First-principles data

We ran HSE06 ΔSCF on r2SCAN+rVV10 geometries on an I atom (bonded to Si of the surface) of reacted TiI4 (split into ClI3Ti (with Cl from the slab, with no bond to the surface) and I (on Si)) on Cl/Si(100)-(2×1) (1 ML, one Cl per dimer atom) (coverage 0.85 per nm²) (remark: not checked against measurements; other products may be lower) and found that its core-level I 3d5/2 binding-energy shift (relative to I bonded to Ti in gaseous titanium tetraiodide) is -1.17 eV.